At the r²SCAN level, orthorhombic PaNa₃O₄ (No. 69) shows an elastic tensor component C11 of 151 GPa, an elastic tensor component C12 of 41.9 GPa, an elastic tensor component C13 of 65.6 GPa, an elastic tensor component C22 of 82.0 GPa, an elastic tensor component C23 of 35.1 GPa and an elastic tensor component C33 of 192 GPa. According to r²SCAN, tetragonal Al₄Ga₃AuCa₂ (No. 115) has an elastic tensor component C11 of 101 GPa, an elastic tensor component C12 of 55.2 GPa, an elastic tensor component C13 of 42.1 GPa, an elastic tensor component C33 of 152 GPa, an elastic tensor component C44 of 37.8 GPa and an elastic tensor component C66 of 33.3 GPa.